Simulation summary

Compound; Space group; Method; Density of states within about 0.2 eV of the Fermi level [states/eV per atom]
tetragonal Ba2Ag4InPb3; P-4m2; r2SCAN+rVV10+SOC; 0.479